Calculated properties

Task: estimate the BLYP result for TiNb2Mo in F-43m.
Answer: calculated band-gap energy 0.00 eV

Task: estimate the WC result for SnGe2 in C2/m.
Answer: calculated band-gap energy 0.00 eV

Q: What does hybrid DFT (HSE06) give for La2Lu2Te2SeS in P2/m?
A: The calculated band-gap energy is 0.00 eV.

Task: estimate the HISS result for a (100)-oriented LuAgTe2 surface in P-421m (10.3 Å thick layer).
Answer: calculated band-gap energy 1.65 eV